DFT results

h-BN (P63/mmc, #194), O_N–Si_B pair, at the measured lattice, charge -1, spin 1/2, about C1 symmetry, nucleus: B with 3 N at 1.43 to 1.47 Å, 2.87 Å from the atom with the most spin by r2SCAN on HSE06 geometries (remark: this charge is never the stable one; in a test radical the isotropic part was over 25% off the all-electron value) -> isotropic component of the boron-11 hyperfine interaction 7.87 MHz, axial part b of the boron-11 hyperfine tensor (where A∥ = a + 2b) 0.78 MHz